Simulation summary

GaSb (space group F-43m), primary Sb recoil, 144-atom simulation box at 0 K, one trajectory at recoil energy 15.7 eV, 4 bonded Ga neighbours, knock-on along [1 0.08 0.09] at 55° to the direction towards one of them, Ga atom 4.8 Å forward along the recoil axis and 1.6 Å off it by r2SCAN molecular dynamics → number of Ga lattice sites left unoccupied 0.00, number of Sb lattice sites left unoccupied 1, final N<sub>int</sub> + N<sub>off</sub>-site + N<sub>antisite</sub> 2, number of replacement atoms (excluding antisites) 0.00, distance between the initial and final positions of the primary knock-on atom (PKA) 5.2 Å